Simulation summary

VGaO2 in R-3m
functional: DFT-HSE06
computed band gap: 0.0 eV

BaPdGa6 in P4/mmm, substitutional copper on the palladium site, on 1 of 4 sublattice sites
functional: r2SCAN+SOC
substitution energy: 1.1 eV